## hydroxylated (-111) face of monoclinic-phase HfO2 bearing 2.3 terminal and 2.3 bridging OH groups per square nanometer, surface O atom (bonded to 3 Hf, and to Mo of the adsorbate; 1.1 Å below the adsorbate-free surface's top heavy atom) beside intact adsorbed MoO2Cl2, surface coverage 0.76 nm⁻²
r2SCAN+rVV10 results
smallest bonded O–Hf distance: 2.27 Å
longest O–Hf bond: 2.33 Å
interatomic distance of the O-Mo bond (substrate to adsorbate): 2.06 Å